compound & system & method & remark & result \\
\hline
Mo on Ru's site in amorphous Ru50Zr50 & mean over sites & r2SCAN & a learned potential made the glass & Bader effective charge of Mo, positive for electron loss -0.56 e; QTAIM atomic volume of Mo 20.5 Å3; Mo magnetic moment 0.0 μ_B; distance between Mo and the closest atom 2.49 angstrom \\
near-interface oxygen vacancy in a-SiO$_{2}$/a-InGaZnO$_{4}$, structural model 2 & 1.8 Å into the amorphous SiO2 from interface 2 & HISS & one site in one model; shallow levels aren't counted & stable charge state at the VBM of amorphous InGaZnO$_{4}$ 2 e; q at E$_{F}$ = E$_{CBM}$ of amorphous InGaZnO$_{4}$ 0.00 e \\